DFT results

r2SCAN meta-GGA run on CuRhTi6 in I4/mmm, tetragonal, (100) face, d_slab = 6.4 Å finished: density of electronic states g(E) within roughly 0.2 eV on either side of the Fermi level = 1.330 states/eV per atom